Calculated properties

| crystal | symmetry | case | theory | remark | ω_max(Γ) [cm-1] |
|---|---|---|---|---|---|
| Br₄HfI₂Rb₂ | #12 | +1.2% uniaxial strain along [010] | GGA-PBEsol | without LO-TO splitting | 195 |